Computed values

r2SCAN meta-GGA predicts that TiFeNi14 (P4/mmm, tetragonal) has a states at the Fermi level per eV per atom of its element (Ti 3d) of 0.47, a states at the Fermi level per eV per atom of its element (Fe 3d) of 0.40 and a states at the Fermi level per eV per atom of its element (Ni 3d) of 1.13.
r2SCAN meta-GGA predicts that CrFe3Rh6 (P2_1/m, monoclinic) has a states at the Fermi level per eV per atom of its element (Cr 3d) of 0.60, a states at the Fermi level per eV per atom of its element (Fe 3d) of 0.54 and a states at the Fermi level per eV per atom of its element (Rh 4d) of 0.73.